Task: estimate the TPSS result for SrCaNi8Sn4 (I422) (+2.4% biaxial strain in the (110) plane, other dimensions held).
Answer: density of states within about 0.4 eV of the Fermi level 0.794 states/eV per atom